Simulation summary

An O atom (bonded to 2 In and 2 Ga; 2.93 Å from the defect) at an O vacancy holding one H (charge +1; as H on metal; the missing O was bonded to 2 Ga and 1 Zn; nearest metals Ga at 1.8 Å, Zn at 2.0 Å, Ga at 2.8 Å, Zn at 3.2 Å and In at 3.3 Å) in amorphous form of InGaZnO4 was studied in r2SCAN meta-GGA (remark: not checked against measurements; a learned potential made the glass; without the cell's charged background, about 0.2 eV higher per unit of positive charge; with the core hole its sign may differ), where its initial-state O 1s core-level shift (CLS) from the mean O binding energy in the defect-free film equals 0.47 eV and its initial-state O 1s core-level binding energy shift relative to the same atom in the defect-free structure equals -0.06 eV.